Computed values

When NiSbSn (space group R-3m) (ε_biax = -0.5% in the (0001) plane) is calculated with PBEsol+DMFT, the maximum PM-phase persistent d-shell moment is 0.049 μB, the largest instantaneous d-electron local moment is 0.959 μB and the QP mass enhancement is 1.141. We ran PBEsol+DMFT on MnNiZn₂ (space group I4/mmm) (under 3 GPa pressure) and found that its maximum PM-phase persistent d-shell moment is 3.174 μB and its largest instantaneous d-electron local moment is 3.354 μB. When AgCu₄Ga₂LiS₈ (space group Amm2) (ε_biax = -1% in the (010) plane) is calculated with PBEsol+DMFT, the maximum PM-phase persistent d-shell moment is 0.038 μB, the largest instantaneous d-electron local moment is 0.485 μB and the QP mass enhancement is 1.027. When Ca₂Co₃P (space group R-3m) is calculated with PBEsol+DMFT, the maximum PM-phase persistent d-shell moment is 0.332 μB, the largest instantaneous d-electron local moment is 1.365 μB and the QP mass enhancement is 1.673. When H₆NaPrRu (space group P4₂/mmc) is calculated with PBEsol+DMFT, the maximum PM-phase persistent d-shell moment is 0.000 μB and the largest instantaneous d-electron local moment is 1.278 μB. When FeMn (space group Pm-3m) is calculated with PBEsol+DMFT, the maximum PM-phase persistent d-shell moment is 1.966 μB and the largest instantaneous d-electron local moment is 2.678 μB. We ran PBEsol+DMFT on K₂N₄TiW (space group I-4) and found that its maximum PM-phase persistent d-shell moment is 0.018 μB and its largest instantaneous d-electron local moment is 1.354 μB. When Fe2IrRh3Pt3 (space group Cm) (+1% biaxial strain in the (010) plane) is calculated with PBEsol+DMFT (remark: not the ground state), the maximum PM-phase persistent d-shell moment is 2.520 μB and the largest instantaneous d-electron local moment is 2.792 μB. We ran PBEsol+DMFT on FeSi₅ (space group I4/mcm) (ε_biax = -3% in the (001) plane) and found that its maximum PM-phase persistent d-shell moment is 0.116 μB, its largest instantaneous d-electron local moment is 1.582 μB and its QP mass enhancement is 1.089. We ran PBEsol+DMFT on O₅Ti₄ (space group I4/m) (uniaxial strain ∥ [001]: +3%, transverse dimensions constant) and found that its maximum PM-phase persistent d-shell moment is 0.177 μB, its largest instantaneous d-electron local moment is 1.438 μB and its QP mass enhancement is 1.396. When FeSi₂Ti₂ (space group C2/m) (ε_biax = -3% in the (001) plane) is calculated with PBEsol+DMFT, the maximum PM-phase persistent d-shell moment is 0.178 μB, the largest instantaneous d-electron local moment is 1.651 μB and the QP mass enhancement is 1.233. When Ti3MoGa2 (space group Cmmm) is calculated with PBEsol+DMFT, the maximum PM-phase persistent d-shell moment is 0.130 μB, the largest instantaneous d-electron local moment is 1.700 μB and the QP mass enhancement is 1.166. When MoPd₉Ta₂ (space group P4/mmm) is calculated with PBEsol+DMFT, the maximum PM-phase persistent d-shell moment is 3.321 μB and the largest instantaneous d-electron local moment is 3.562 μB. We ran PBEsol+DMFT on cubic perovskite BaNbO₃ (space group Pm-3m) (under 6 GPa pressure) and found that its maximum PM-phase persistent d-shell moment is 0.163 μB, its largest instantaneous d-electron local moment is 1.482 μB and its QP mass enhancement is 1.219. We ran PBEsol+DMFT on AlFe₆Ir (space group R-3m) and found that its maximum PM-phase persistent d-shell moment is 2.179 μB and its largest instantaneous d-electron local moment is 2.556 μB. When AgCo₂Cu₃ (space group P4/mmm) is calculated with PBEsol+DMFT, the maximum PM-phase persistent d-shell moment is 1.408 μB, the largest instantaneous d-electron local moment is 1.768 μB and the QP mass enhancement is 5.619. When TaTiPtSe6 (space group Cm) (at 0.5 GPa) is calculated with PBEsol+DMFT, the maximum PM-phase persistent d-shell moment is 0.259 μB, the largest instantaneous d-electron local moment is 1.516 μB and the QP mass enhancement is 1.135. We ran PBEsol+DMFT on Mn3Pt4Ni (space group Cmmm) (+2.4% uniaxial strain along [100]) and found that its maximum PM-phase persistent d-shell moment is 3.789 μB and its largest instantaneous d-electron local moment is 3.919 μB. When Co₂Fe₃NiPt₆ (space group Amm2) (under 4.5 GPa pressure) is calculated with PBEsol+DMFT, the maximum PM-phase persistent d-shell moment is 2.584 μB and the largest instantaneous d-electron local moment is 2.818 μB. We ran PBEsol+DMFT on Co₅W (space group Cmmm) (biaxially strained by +2.4% in the (001) plane, cell otherwise fixed) and found that its maximum PM-phase persistent d-shell moment is 0.487 μB, its largest instantaneous d-electron local moment is 1.536 μB and its QP mass enhancement is 1.748. When tetragonal O₇Ru₂Sr₃ is calculated with PBEsol+DMFT, the maximum PM-phase persistent d-shell moment is 1.196 μB, the largest instantaneous d-electron local moment is 1.835 μB and the QP mass enhancement is 2.580. We ran PBEsol+DMFT on Ni3CoPt4 (space group C2/m) and found that its maximum PM-phase persistent d-shell moment is 1.319 μB, its largest instantaneous d-electron local moment is 1.812 μB and its QP mass enhancement is 1.976. We ran PBEsol+DMFT on Co₄Ga₃Zn (space group P4/mmm) and found that its maximum PM-phase persistent d-shell moment is 0.151 μB, its largest instantaneous d-electron local moment is 1.362 μB and its QP mass enhancement is 1.485. When Cd₄MnRh₂ (space group P4/mmm) (at the lattice parameters of MnRh₂Ga₄) is calculated with PBEsol+DMFT, the maximum PM-phase persistent d-shell moment is 3.234 μB and the largest instantaneous d-electron local moment is 3.402 μB.